DFT results

[DFT (PBE)] C16 NiZr2 (space group I4/mcm): mass per unit volume = 7.23 g/cm^3, E_compound − E_competing phases = -14 meV/atom, atomization energy per atom = 6.05 eV/atom, D(E_F) = 1.11 per eV per atom [experiment: density = 7.234 g/cm³ (single crystal, 293 K)]
[DFT (r2SCAN)] HfS2Ti (space group P-6m2): net spin moment = 0.0 μ_B/atom
[DFT (r2SCAN)] Fe3O11S2Tl2 (space group P321): average volume per atom = 17 A^3/atom
[DFT (r2SCAN)] Co12Pt4C (space group Im-3m): mass per unit volume = 12.64 g/cm^3, atomization energy per atom = 5.12 eV/atom, D(E_F) = 0.871 per eV per atom